Simulation summary

| Formula | Symmetry | Case | Functional | Total spin magnetic moment of the cell [μ_B] | Maximum local spin moment [μ_B] |
|---|---|---|---|---|---|
| CaSnF<sub>6</sub> | No. 148 | indium-on-tin substitution (In<sub>Sn</sub>), 1 in every 4 substituted | DFT (PBE) | 1 | 0.126 |